Simulation summary

| compound | space group | case | measured | method | result |
|---|---|---|---|---|---|
| HfWO4 | Cmmm | - | - | DFT-PBEsol | DOS near EF (about ±0.2 eV) 0.699 states/eV per atom |
| NiAl | P213 | on the lattice of PtAl | - | WC | DOS near EF (about ±0.2 eV) 0.375 states/eV per atom |
| BiMnO3 | R3c | on the lattice of BiNiO3 | unstrained BiMnO3 (monoclinic perovskite, C2): ordered moment = 3.2 μB (for Mn, 20 K, neutron powder diffraction) | DFT-PBEsol | DOS near EF (about ±0.2 eV) 0.312 states/eV per atom; highest spin moment of any atom 3.444 Bohr magnetons |
| Ru5Pt3 | P-6m2 | - | - | vdW-DF-C09 | DOS near EF (about ±0.2 eV) 1.124 states/eV per atom |